DFT results

crystal; symmetry; functional; remark; energy of formation [eV/atom]
cubic AgSb3; Pm-3m; LDA; doubtful: it includes the strain energy of another functional's geometry; 0.35